Task: estimate the r2SCAN+rVV10 result for RuC (F-43m) (no spin).
Answer: volume per atom 11.6 Å³ per atom